compound, symmetry, method, remark, result
Li3Mn(IO3)6, P-1, r2SCAN meta-GGA, -, largest atom-resolved magnetic moment 3.27 Bohr magnetons; net magnetization 0.00 T; ferromagnetic stabilization energy relative to the lowest competing magnetic order -2 meV per magnetic atom
PuNi2Ga, "Pmma, no. 51", r²SCAN+rVV10, -, largest atom-resolved magnetic moment 4.68 Bohr magnetons; net magnetization 0.00 T; magnitude of the spin polarisation of the Fermi-level density of states 0.00 %; ferromagnetic stabilization energy relative to the lowest competing magnetic order -14 meV per magnetic atom
Y3U2O10, "C2/m, no. 12", r²SCAN+rVV10, the magnetic order is undecided, largest atom-resolved magnetic moment 0.49 Bohr magnetons; net magnetization 0.06 T; ferromagnetic stabilization energy relative to the lowest competing magnetic order 0.0 meV per magnetic atom
Fe2NiPt4Cu, P4mm, r2SCAN meta-GGA, -, largest atom-resolved magnetic moment 3.31 Bohr magnetons; net magnetization 0.93 T; magnitude of the spin polarisation of the Fermi-level density of states 52 %; ferromagnetic stabilization energy relative to the lowest competing magnetic order 6 meV per magnetic atom